an O vacancy with added N near the interface of amorphous Al2O3 on ZnO(11-20), 0.5 Å into the amorphous Al2O3 from interface 1 / HISS (remark: one site in one model; shallow levels aren't counted; the defect moves or rebonds away from this site; includes a wider rearrangement of the stack; a more oxidized form may be more stable; a charge that is stable in HSE06 wasn't tried in r2SCAN) / most stable defect charge state with the Fermi energy at the valence-band maximum of ZnO: 5 e / q(EF = E_CBM), ZnO: -1 e